Computed values

Formula & Space group & Case & Functional & Result \\
\hline
Mo$_{2}$Ti$_{3}$ & R$\bar{3}$m, rhombohedral & (0001) slab, t$_{film}$ = 18.3 Å & r2SCAN+SOC & density of states within about 0.2 eV of the Fermi level 1.146 states/eV per atom \\
Nb$_{13}$W$_{3}$ & Amm2, orthorhombic & neutral vacant Nb site (site 6 of 7), 32-atom supercell & r²SCAN & density of states within about 0.4 eV of the Fermi level 1.076 states/eV per atom \\
Ge$_{2}$NbO$_{6}$Y & Amm2, orthorhombic & - & r²SCAN & volume 15.0 Å³ per atom \\
MgIrZn & I4mm & (110) surface, 13.3 Å film & r2SCAN+SOC & density of states within about 0.2 eV of the Fermi level 0.396 states/eV per atom \\